Computed values

According to ωB97M-V//r2SCAN+rVV10, the etch step (*Si)2(*SiH)Si(OH) + H2O(g) + NH3(g) → (*Si)2Si(OH)2 + *SiH2 + NH3(g) (H2O breaking the Si-Si dimer bond, with NH3 as the proton's relay) on dimer-reconstructed Si(100)-(2×1) surface with each dimer atom capped by one H (in-plane supercell area: 1.18 nm2) (remark: r2SCAN+rVV10 missed its lab check on barriers; a higher saddle may lie on the way; a lower path may exist; the saddle covers only part of the step) has an activation energy from the adsorbed state of 0.88 eV, a transition state energy with respect to the separated reactants of 0.02 eV and a backward barrier from the adsorbed product state of 1.79 eV.
At the RPBE//r2SCAN+rVV10 level, the etch step H(g) → H (on its neighbour O), with none of the surface's bonds parted (the first reaction of H• near the Si-O back bond of (*O)2(*S)SiF; S in place of one of the site's O neighbours) on α-cristobalite SiO2(101) with 4.9 single silanols per nm² (1.63 nm² cell) (remark: r2SCAN+rVV10 missed its lab check on barriers; another bond may react more easily; semilocal DFT tends to lower or remove radicals' barriers) shows an activation energy from the adsorbed state of 1.44 eV, a transition state energy with respect to the separated reactants of 1.50 eV, an activation energy of the reverse reaction of 0.66 eV and an E_a,overall (largest rise from any state to a later one) of 1.50 eV.